Computed values

optB86b-vdW run on galena (lead sulfide) [Fm3̄m], neutral point defect S_{Pb}, 32 atoms/cell finished: cell spin magnetic moment = 2 μ_B, largest single-site spin moment (m_max) = 0.539 μ_B